DFT results

[DFT-r2SCAN] diindium tritelluride, indium-site aluminum (site 1 of 2) in a sheet, 1/14 substitution: electron affinity = 3.83 eV
[PBEsol+D3] AsSeCl [C2/m], sheet, 1 layer: electron affinity = 4.48 eV
[DFT-r2SCAN] InClBr2 [C2, monoclinic], free-standing 2D crystal, thickness 1 layer: electron affinity = 4.00 eV
[DFT-HSE06] KAlTi2O6 [C2/c, monoclinic], (010) surface plane, 11.4 Å thick: electron affinity = 2.26 eV
[PBEsol+D3(BJ)] InAl4P4As [R3m, rhombohedral], (11-20) surface plane, 5.9 Å thick: electron affinity = 4.94 eV
[HSE12] CsThS2F [P2_1/m, monoclinic], (010) surface plane, 4.2 Å thick: electron affinity = 1.72 eV
[DFT-r2SCAN] Rb2PdF3Cl [Amm2, orthorhombic], (110) surface plane, 3.5 Å thick: electron affinity = 2.85 eV
[HISS] NaCdAs [F-43m], (110) surface, 4.6 Å film: electron affinity = 2.51 eV
[HSEsol] LiTl2GaF6 [P-3m1, trigonal], (11-20) surface plane, 11.7 Å thick: electron affinity = 2.19 eV
[DFT-PBEsol] Cu2GeS2Te [Imm2, orthorhombic], (100) surface plane, 7.8 Å thick: electron affinity = 4.80 eV
[DFT-r2SCAN] InAl3P2As2 [Cm, monoclinic], (010) surface plane, 8.0 Å thick: electron affinity = 4.06 eV
[DFT-PBEsol] Fe2Nb2O7 [C2/m], (010) surface, 4.0 Å film: electron affinity = 4.76 eV
[DFT-PBEsol] TlSe-type thallium monosulfide, (100) surface plane, 3.8 Å thick: electron affinity = 4.46 eV
[DFT-PBEsol] Cs2MnSnTe4 [Fddd, orthorhombic], (001) surface plane, 6.3 Å thick: electron affinity = 3.22 eV
[DFT-HSE06] Bi2InS4Cl [C2/m], (010) surface, 3.9 Å film: electron affinity = 3.79 eV
[DFT-HSE06] Ra2PdO3 [Immm, orthorhombic], (001) surface plane, 6.7 Å thick: electron affinity = 1.25 eV
[DFT-r2SCAN] SbSeCl, chlorine-site iodine in a sheet, 1/12 substitution (remark: doubtful): electron affinity = 4.45 eV
[EV93] In2Ga2PSb3 [P3m1], (11-20) surface, 6.5 Å film: electron affinity = 3.83 eV
[r²SCAN+D3(BJ)-ATM] Bi2SSe2 [Pnma, orthorhombic], (010) surface plane, 6.1 Å thick: electron affinity = 3.56 eV
[DFT-PBEsol] In3PAs2 [Imm2], (100) surface, 6.4 Å film: electron affinity = 4.60 eV
[DFT-r2SCAN] Pb2CdTe3 [Immm, orthorhombic], (001) surface plane, 19.9 Å thick: electron affinity = 4.18 eV
[r²SCAN+D3(BJ)] 4H-lead diiodide, free-standing 2D crystal, thickness 1 layer: electron affinity = 3.68 eV
[DFT-HSE06] CsNaCd2Sb2 [P-3m1], (11-20) surface, 9.7 Å film (remark: doubtful: this k-mesh is coarse for a metal): electron affinity = 2.62 eV
[HSE12s] LiH2N, lithium-site nickel in a sheet, x_Ni = 25% (remark: doubtful): electron affinity = 1.53 eV